Fe1 Pd1 Zr2 [P4/mmm, No. 123]; HSE06; calculated bandgap energy: 0.0 eV
Al1 As2 Ga2 N1 [Cm, No. 8]; HSE06 (remark: doubtful); calculated bandgap energy: 0.3 eV